Calculated properties

Compound	System	Theory	Remark	O 1s BE shift (initial state only) vs. mean O BE of the defect-free film [eV]	Initial-state O 1s core-level shift (CLS) from the same atom's binding energy in the pristine structure [eV]
amorphous phase of InGaZnO4 (270 K/ps quench)	O atom (bonded to 1 In, 1 Ga and 2 Zn; 3.92 Å from the defect) at an O vacancy holding one H (charge +1; as H on metal; the missing O was bonded to 2 In, 1 Ga and 1 Zn; nearest metals In at 2.0 Å, Zn at 2.2 Å, In at 2.8 Å, Ga at 3.3 Å and Ga at 3.5 Å)	DFT (r2SCAN)	not checked against measurements; a learned potential made the glass; includes a lasting rearrangement of the glass; without the cell's charged background, about 0.2 eV higher per unit of positive charge; with the core hole its sign may differ	-0.26	0.01